Q: What does RPBE//rev-vdW-DF2 give for the surface reaction CHC* + O* ⟶ C2* + OH* on the Pt(111) slab?
A: The energy barrier measured from the isolated adsorbed reactants is 1.44 eV.

Task: estimate the rev-vdW-DF2 result for the reaction HI* + O* → OH* + I* on Ru(0001) precovered with 11.8 O per nm² (1.02 nm² cell) (remark: this method missed its lab check on clean surfaces' barriers).
Answer: energy barrier measured from the isolated adsorbed reactants 0.34 eV, transition-state energy relative to the separately adsorbed products 1.51 eV and transition-state energy relative to that on the clean surface, both referenced to the gas phase 1.74 eV

Q: What does rev-vdW-DF2 give for the surface reaction MoO2Cl2* + H* ⟶ MoO2Cl* + HCl* on the Mo(321) slab (remark: this method missed its lab check; probably too high; only an estimate, as no saddle converged)?
A: The energy barrier measured from the isolated adsorbed reactants is 2.62 eV.

Q: What does optB88-vdW//rev-vdW-DF2 give for the surface reaction CHCHCO* + O* ⟶ CCHCO* + OH* on the Ni(111) slab (remark: the same calculation in rev-vdW-DF2 missed its lab check)?
A: The energy barrier measured from the isolated adsorbed reactants is 1.40 eV.

Task: estimate the r²SCAN+rVV10//rev-vdW-DF2 result for the reaction Ir(acac)(CO)2* + H* → Ir(CO)2* + Hacac* on Ir(211) (Hacac: acetylacetone (enol), acac: acetylacetonate) (remark: the same calculation in rev-vdW-DF2 missed its lab check).
Answer: energy barrier measured from the isolated adsorbed reactants 2.19 eV

Task: estimate the optB88-vdW//rev-vdW-DF2 result for the reaction H2* + Cl* → HCl* + H* on Al/Ni-terminated NiAl(110) precovered with 8.5 Cl per nm² (A = 0.94 nm²) (remark: the same calculation in rev-vdW-DF2 missed its lab check on clean surfaces' barriers; the barrier may be too high, as the path starts above the reactants' lowest state; the layer rearranges into a higher form than its reference, and a lower one may exist).
Answer: energy barrier measured from the isolated adsorbed reactants 1.30 eV, transition-state energy relative to the separately adsorbed products 0.89 eV and transition-state energy relative to that on the clean surface, both referenced to the gas phase 1.18 eV

Task: estimate the RPBE//rev-vdW-DF2 result for the reaction AlH(CH3)2F* + IrF5* → Ir(CH3)F5* + AlH(CH3)F* on Al/Ir-terminated IrAl(110) (remark: a bond is so stretched that an adsorbate may be little more than its pieces; the barrier may be far too high, as the path may not begin at the reactant's lowest pose; only an estimate, as no saddle converged).
Answer: energy barrier measured from the isolated adsorbed reactants 2.37 eV

Task: estimate the optB88-vdW//rev-vdW-DF2 result for the reaction Ti(N(CH3)2)2* + H* → Ti(N(CH3)2)* + HN(CH3)2* on Al-terminated Al3Ti(110) (remark: the same calculation in rev-vdW-DF2 missed its lab check; the saddle is only one stage's, and another may be higher; DFT didn't follow the whole path).
Answer: energy barrier measured from the isolated adsorbed reactants 1.47 eV

Task: estimate the RPBE//rev-vdW-DF2 result for the surface reaction H2O* + Cl* ⟶ HCl* + OH* on the Cu(111) slab.
Answer: energy barrier measured from the isolated adsorbed reactants 1.11 eV

Q: What does rev-vdW-DF2 give for the surface reaction RhCl(CO)2* + O* ⟶ RhCl(CO)* + CO2* on the Rh(211) slab (remark: this method missed its lab check; the saddle is only one stage's, and another may be higher; DFT didn't follow the whole path)?
A: The energy barrier measured from the isolated adsorbed reactants is 1.18 eV.

Q: What does RPBE//rev-vdW-DF2 give for Si2H6* + Br* → SiH3SiH2* + HBr* on Si-terminated tetragonal MoSi2(112) (remark: a lower path, on which other bonds change too, may exist)?
A: The energy barrier measured from the isolated adsorbed reactants is 1.45 eV.

Q: What does RPBE//rev-vdW-DF2 give for the reaction TiCl* + H* → Ti* + HCl* on N/Ti-terminated TiN(100) (remark: the saddle is only one stage's, and another may be higher; freeing the products takes more than this barrier; DFT didn't follow the whole path; a reactant or product has no intact minimum)?
A: The energy barrier measured from the isolated adsorbed reactants is 2.10 eV.

Task: estimate the RPBE//rev-vdW-DF2 result for the reaction CH3CH(CH3)NC(CH3)O* + O* → CH3CH(CH2)NC(CH3)O* + OH* on Co(0001).
Answer: energy barrier measured from the isolated adsorbed reactants 1.69 eV

Q: What does optB88-vdW//rev-vdW-DF2 give for the reaction H2O* + O* → 2 OH* on Sc/Si-terminated ScSi(010) (axes c < a < b) (remark: the same calculation in rev-vdW-DF2 missed its lab check; the program warned about an electronic state; a lower minimum lies just before the saddle; the top lies below the separated reactants or products)?
A: The energy barrier measured from the isolated adsorbed reactants is -0.24 eV.

Q: What does optB88-vdW//rev-vdW-DF2 give for the reaction Ir(Cp)* + H* → Ir* + CpH* on Si-terminated IrSi(011) (axes b < a < c) (remark: the same calculation in rev-vdW-DF2 missed its lab check; only an estimate, as no saddle converged)?
A: The energy barrier measured from the isolated adsorbed reactants is 2.20 eV.

Q: What does RPBE//rev-vdW-DF2 give for the surface reaction NH3* + Cl* ⟶ NH2* + HCl* on the W(110) slab (remark: only an estimate, as no saddle converged)?
A: The energy barrier measured from the isolated adsorbed reactants is 1.79 eV.

Q: What does optB88-vdW//rev-vdW-DF2 give for the reaction of adsorbed MoF with adsorbed H to give adsorbed Mo and adsorbed HF on the Si-terminated (110) surface of Mo3Si (remark: the same calculation in rev-vdW-DF2 missed its lab check; the saddle is only one stage's, and another may be higher; DFT didn't follow the whole path)?
A: The energy barrier measured from the isolated adsorbed reactants is 1.53 eV.

Q: What does rev-vdW-DF2 give for the reaction NbI5* + H* → NbI4* + HI* on Si-terminated NbSi2(10-12) (remark: this method missed its lab check; further bonds break past the saddle)?
A: The energy barrier measured from the isolated adsorbed reactants is 1.39 eV.

Task: estimate the RPBE//rev-vdW-DF2 result for the reaction H2* + Cl* → HCl* + H* on Al/Rh-terminated RhAl(110).
Answer: energy barrier measured from the isolated adsorbed reactants 1.22 eV

Q: What does rev-vdW-DF2 give for the reaction Ta((CH3)3CNH)(NH)* + H* → Ta(NH)* + (CH3)3CNH2* on N-terminated ε-TaN(10-11) (remark: this method missed its lab check; the saddle is only one stage's, and another may be higher; DFT didn't follow the whole path)?
A: The energy barrier measured from the isolated adsorbed reactants is 2.81 eV.

Q: What does optB88-vdW//rev-vdW-DF2 give for the elementary step Al(C2H5)3Br* + ScBr2* → Al(C2H5)2Br* + Sc(C2H5)Br2* on Al/Sc-terminated Al3Sc(111) (remark: the same calculation in rev-vdW-DF2 missed its lab check; the saddle is only one stage's, and another may be higher; DFT didn't follow the whole path)?
A: The energy barrier measured from the isolated adsorbed reactants is 0.31 eV.

Task: estimate the rev-vdW-DF2 result for the reaction Ti(N(CH3)2)2Cl* + Al(CH3)2Cl2* → Ti(N(CH3)2)2(CH3)Cl* + Al(CH3)Cl2* on Al-terminated γ-TiAl(110) (remark: this method missed its lab check; the program warned about an electronic state; close to its periodic image, so may depend on the cell's size; only an estimate, as no saddle converged).
Answer: energy barrier measured from the isolated adsorbed reactants 1.11 eV

Q: What does rev-vdW-DF2 give for the reaction SiF* + H* → HF* + Si* on Si-terminated C49-TiSi2(021) (axes a < c < b) (remark: this method missed its lab check)?
A: The energy barrier measured from the isolated adsorbed reactants is 2.22 eV.

Q: What does RPBE//rev-vdW-DF2 give for the surface reaction NiCl2(ads) + SiI3(ads) → NiCl(ads) + SiClI3(ads) on Si-terminated NiSi2(111) (remark: only an estimate, as no saddle converged)?
A: The energy barrier measured from the isolated adsorbed reactants is 0.35 eV.